Calculated properties

| Compound | Symmetry | Functional | Density of states within about 0.2 eV of the Fermi level [states/eV per atom] | Shear modulus (Hill average) [GPa] | Young's modulus (Hill average) [GPa] | Poisson's ratio (Hill average) | Longitudinal speed of sound in a polycrystal [km/s] | Transverse speed of sound in a polycrystal [km/s] |
|---|---|---|---|---|---|---|---|---|
| magnesium vanadium sulfide MgV2S4 | C2/m, No. 12 | DFT (PBEsol) | 0.477 | 52.72 | 132.0 | 0.252 | 6.493 | 3.737 |